compound; symmetry; case; functional; remark; result
rhombohedral Mg3Ag4Al; R-3m; substitutional zinc on the aluminum site, 1 in 4; HISS; -; average DOS within approximately ±0.4 eV of the Fermi level 0.230 states/eV per atom
orthorhombic Mg8Au3Bi2; Cmmm; neutral vacant gold site (12-fold site), 26-atom cell, from the pure elements; PBEsol; -; formation enthalpy 1.05 eV
tetragonal Ag3Te; I4/mmm; (100)-oriented surface, 4.3 Å film; EV93; -; computed VBM–CBM gap 0.27 eV
trigonal Ca2Al2Se5; P-3m1; neutral vacant calcium site, 36-atom cell, from the pure elements; r2SCAN+D3(BJ); -; formation enthalpy 6.69 eV
monoclinic AlICl6; P2_1; substitutional tellurium on the chlorine site (site 6 of 6), 1 in 24; r2SCAN+D3(BJ); -; "net spin magnetisation per cell 1 Bohr magnetons; maximum local spin moment 0.490 Bohr magnetons"
hexagonal Pt2BiSb; P-6m2; -; r2SCAN; -; "length of lattice vector a 4.284 Å; c-axis length 5.536 Å"
monoclinic InGa3Se4; P2/m; 2D sheet, 1 layer; PBEsol+D3(BJ); doubtful; electron affinity (EA) 3.96 eV
tetragonal TiMo2Ga2; P4/mbm; (100)-oriented surface, 6.7 Å film; LDA; -; vacuum work function 4.58 eV
tetragonal K2TeI4; I4/mmm; -; PBEsol+D3; -; E_f -1.27 eV atom⁻¹
tetragonal Si3C2Ge; P-4m2; neutral vacant germanium site, 48-atom cell, from the pure elements; PBEsol; doubtful; formation enthalpy -1.50 eV
orthorhombic V2WCr3; Cmmm; (100)-oriented surface, 4.1 Å film; PBEsol; -; average DOS within approximately ±0.2 eV of the Fermi level 1.503 states/eV per atom
tetragonal TaRhCu2; I-4m2; neutral rhodium-on-copper antisite defect (site 1 of 2), 36-atom cell, from the pure elements; PBEsol; -; formation enthalpy -1.07 eV
La2Ni2O5; P42/m; -; PBEsol; -; "arithmetic mean of the Voigt and Reuss shear moduli 62.35 GPa; E_Hill 163.9 GPa; elastic tensor component C11 224.4 GPa; elastic tensor component C12 111.0 GPa; elastic tensor component C13 89.20 GPa"
trigonal Ta2CrS6; P-31m; -; r2SCAN+D3(BJ); -; computed VBM–CBM gap 0.00 eV
rhombohedral BaCaPtAl; R3m; substitutional lanthanum on the barium site, 1 in 7; HSE06; -; substitution energy E_sub -0.29 eV
orthorhombic AuGaSe2; Pna2_1; (010)-oriented surface, 8.5 Å film; r2SCAN; -; VBM depth below vacuum 5.92 eV
tetragonal FeGa3; P4_2/mnm; substitutional niobium on the iron site, 1 in 8; r2SCAN; doubtful; "net spin magnetisation per cell 1 Bohr magnetons; maximum local spin moment 1.439 Bohr magnetons"
LaNiSiN; P4/nmm; -; r2SCAN+rVV10; -; E_f -1.24 eV atom⁻¹
rhombohedral Ba2AuN; R-3m; (11-20)-oriented surface, 14.0 Å film; HSE12s+SOC; doubtful: it includes the strain energy of another functional's geometry; specific surface energy 0.42 J m⁻²
AgZn2GaS4; I-42m; (100) surface, 13.7 Å film; PBEsol; -; electron affinity (EA) 4.83 eV
hexagonal Ta4CN3; P-6m2; (11-20)-oriented surface, 7.4 Å film; LDA; -; average DOS within approximately ±0.2 eV of the Fermi level 0.534 states/eV per atom
ScZrZn3; -; slab cut parallel to the (010) plane, about 13 Å thick (on the ordered crystal's own axes), with Er for the outermost Sc; PBEsol; -; "mean NN distance 2.648 Å; thickness between the outermost atoms 11.26 Å; shortest interatomic distance between a substituted site and the remainder of the film 2.958 Å"
rhombohedral La8SnBi3Te4; R-3m; neutral vacant tellurium site (site 2 of 2), 32-atom cell; r2SCAN; -; "mean outward relaxation of the nearest neighbours around the defect -0.019 Å; largest displacement of a host atom 0.059 Å"
rhombohedral Ba2CuZn; R3m; -; MVS; -; "average DOS within approximately ±0.2 eV of the Fermi level 0.893 states/eV per atom; ⟨vF⟩ 3.717 10⁵ m/s"